Calculated properties

Formula  Case  Method  Mean bond length from Ni to HS [Å]  Average Ni–O_w bond distance [angstrom]  Number of H-bonds donated to outer-shell waters  H-bond count with outer waters (solute as acceptor)
aqueous species Ni(HS)(H₂O)₅⁺  octahedral, triplet; ligand, in any protonation state: sulfide  B3LYP-D4/C-PCM with 12 explicit outer waters  2.445  2.120  9  4